Simulation summary

SbInSe2Te, atomically thin sheet; PBE; lowest optical phonon at the zone centre (negative if imaginary): 16.96 cm⁻¹
In4GaAs2Bi3 (space group I-4m2); SevenNet-0 (machine-learned potential); lowest optical phonon at the zone centre (negative if imaginary): 27.27 cm⁻¹
CsCl-type RuAl, (111) in-plane biaxial strain of +2%; PBEsol; lowest optical phonon at the zone centre (negative if imaginary): 289.4 cm⁻¹
PdAg4Cd2In (space group R-3m); MACE-MPA-0 (machine-learned potential); lowest optical phonon at the zone centre (negative if imaginary): 43.25 cm⁻¹
Ba2Na2CS (space group P-6m2); PET-MAD-S 1.6 (machine-learned potential); lowest optical phonon at the zone centre (negative if imaginary): -65.13 cm⁻¹
cubic SrTiO3 (space group Pm-3m), -1.6% strain applied along the [111] axis; PBEsol (remark: doubtful); lowest optical phonon at the zone centre (negative if imaginary): -57.97 cm⁻¹
InAlN2 (space group Pmc2_1), (001) in-plane biaxial strain of +2.4%; r2SCAN; lowest optical phonon at the zone centre (negative if imaginary): 100.4 cm⁻¹
Na6SbPTe8 (space group Amm2); PET-OMat-S (machine-learned potential); lowest optical phonon at the zone centre (negative if imaginary): 14.45 cm⁻¹